Simulation summary

* NiCoRu (P3m1, trigonal): GGA-PBEsol E_f 0.2 eV atom⁻¹
* TiP-type hafnium phosphide (P63/mmc, hexagonal): GGA-PBEsol E_f -1.4 eV atom⁻¹
* PbGe2 (P-6m2, hexagonal): AM05 E_f 0.3 eV atom⁻¹
* ordered Al0.5Ga0.5P (P4/mmm, tetragonal): r²SCAN E_f -0.2 eV atom⁻¹
* PtPdTe2S2 (P2/m): PET-OMat-S (machine-learned potential) E_f -0.3 eV atom⁻¹
* Fe8Zn3MgO16 (P-4m2, tetragonal): PBE+U E_f -1.8 eV atom⁻¹
* Cu3AuAs2 (P-4m2, tetragonal): WC E_f 0.1 eV atom⁻¹
* MoNbSe3Te (P3m1, trigonal): PBE+D3(BJ) E_f -0.7 eV atom⁻¹
* Sn4SSe5Te2 (P3m1): PBE+D3(BJ) E_f -0.3 eV atom⁻¹
* AlInCo4Mn2 (R-3m, rhombohedral): GGA-PBE E_f -0.1 eV atom⁻¹
* CdSn4S5 (I4/mmm): GGA-PBE E_f -0.4 eV atom⁻¹
* potassium nitrite (Imm2, orthorhombic): MACE-MPA-0+D3(BJ) (machine-learned potential) E_f -1.2 eV atom⁻¹; vs lab value: KNO2 (phase not stated): formation enthalpy = -88.5 kcal/mol (298 K)
* Ge3Si7 (Cm): r²SCAN (remark: doubtful: it includes the strain energy of another functional's geometry) E_f 0.0 eV atom⁻¹
* TiTaGe2 (Cmmm): GGA-PBEsol E_f -0.3 eV atom⁻¹
* ordered As2S1.5Te1.5 (C2/m, monoclinic): PBE+D3(BJ) E_f 0.0 eV atom⁻¹
* PdSr4O6 (R-3c, rhombohedral): GGA-PBE E_f -2.2 eV atom⁻¹